Calculated properties

Task: estimate the RPBE-D3//r2SCAN+rVV10 result for BuOH adsorbed on amorphous SiO2 with 4.1 F per nm² (coverage 0.69 per nm², intact) (remark: not checked against measurements; one small patch, and a learned potential made the glass; the surface is metastable, as it has a lower form).
Answer: adsorption energy (negative if bound) -0.57 eV